According to optB88-vdW, a neutral Mg-on-Zn antisite (site 2 of 2) in Mg3CdZn2Se6 (P3m1) (36-atom cell, from the pure elements) (remark: doubtful: it includes the strain energy of another functional's geometry) has a defect formation energy of -1.39 eV.

At the MACE-MPA-0 (machine-learned potential) level, a neutral missing In atom in zirconium indium aluminum nitride (Zr4InAlN2) (P-6m2) (under -2% of biaxial strain in the (0001) plane, 32-atom cell, from the pure elements) shows a defect formation energy of 1.61 eV.

According to DFT (LDA), a neutral interstitial Li atom in Cl2NbS2 (C2/m) (30-atom cell, from the pure elements) (remark: doubtful: it includes the strain energy of another functional's geometry) has a defect formation energy of -1.13 eV.

At the r²SCAN+rVV10 level, a neutral O vacancy in HfZrO4 (I41/a) (24-atom cell, from the pure elements) (remark: doubtful: it includes the strain energy of another functional's geometry) shows a defect formation energy of 6.57 eV.

According to DFT-PBEsol, a neutral missing Rb atom in hexagonal perovskite Cl3NiRb (30-atom cell, from the pure elements) has a defect formation energy of 3.95 eV.

According to WC, a neutral missing K atom in potassium platinum selenide (KPt2Se3) (R-3m) (24-atom cell, from the pure elements) (remark: doubtful: it includes the strain energy of another functional's geometry) has a defect formation energy of 2.85 eV.

At the optB88-vdW level, a neutral Se vacancy (next to 3 Mo) in NbMoS2Se2 (P3m1) (24-atom cell, from the pure elements) (remark: doubtful: it includes the strain energy of another functional's geometry) shows a defect formation energy of 2.95 eV.

At the MACE-MPA-0 (machine-learned potential) level, a neutral missing Ge atom (site 1 of 2) in Ge2NbO8Sc (I-4) (24-atom cell, from the pure elements) shows a defect formation energy of 10.18 eV.